Compound & Case & Theory & Remark & Quadrupole coupling C_Q of ¹⁷O [MHz] \\
\hline
amorphous InGaZnO$_{4}$ generated with a cooling rate of 3 K/ps & O atom (bonded to 1 In and 3 Zn at 1.98 to 2.06 Å), undefected host, quenched structure no. 2 & HSE06 on r2SCAN geometries & such values missed their lab check; a learned potential made the glass & -2.94 \\